First-principles data

Formula & System & Method & Remark & Stable charge with the Fermi level at the VBM of Si [e] & Stable charge with the Fermi level at the CBM of Si [e] \\
\hline
O vacancy with added H near the interface of SiO2 on Si(001) (model 2) & 0.8 Å on the silicon side of interface no. 1 & HSE06 hybrid DFT & one site in one model; shallow levels aren't counted; the passivant doesn't stay bonded at the defect; includes a wider rearrangement of the stack & 1 & -1 \\